Calculated properties

| formula | symmetry | case | theory | d_min(Mg–Mg) [Å] | shortest Mg–Rh distance [Å] | d_min(Rh–Rh) [Å] |
|---|---|---|---|---|---|---|
| Rh | Fm-3m | Mg randomly substituted for Rh, c = 12.0/100 per lattice site | PBEsol | 2.70 | 2.63 | 2.59 |